DFT results

wurtzite gallium nitride, palladium dopant on a gallium site, charge -1, spin 1, about Cs symmetry, nucleus: Pd with 4 N at 2.14 to 2.16 Å, part of the defect and with the most spin; DFT-HSE06 (remark: transition-metal guests' couplings missed their lab check; the orbital term is left out, and may be large); A<sub>iso</sub>(¹⁰⁵Pd): 73.2 MHz; ¹⁰⁵Pd axial hyperfine constant b (with A∥ = a + 2b): -11.6 MHz